Computed values

According to r²SCAN+U, Co₄Cr₁₆O₃₉ (Pmm2) has a shear modulus of 111 GPa.

At the HSE06 level, Mg₂Sb₂Sr (P3̄m1) shows a computed least direct gap of 2.21 eV.

According to HSEsol, Lu2O2IF (Cmcm) has a volume of 20.1 Å³/atom.

According to r²SCAN+U, FeLiO₈V₂Zn (Cm) has a volume of 11.3 Å³/atom.

At the r2SCAN level, ClI₂Li₆N (Fm3̄m) shows a density of 3.08 g/cm³, an energy above competing phases of 18 meV/atom and a cohesive energy of 2.96 eV/atom.

According to r2SCAN, In₇K₂Sr (Cmcm) has a volume of 30.2 Å³/atom.

At the r2SCAN level, GeTi₈ (P6̄2m) shows an energy of formation of -0.15 eV/atom.

According to r²SCAN+rVV10, AgMnTe2 (P4/mmm) (remark: the magnetic order is undecided) has a largest atomic moment of 4.43 μB, a magnetisation of 0.00 T, a size of the spin polarisation at Fermi level of 0.0 % and a lead of parallel spins over the best other order of -3.4 meV per magnetic atom.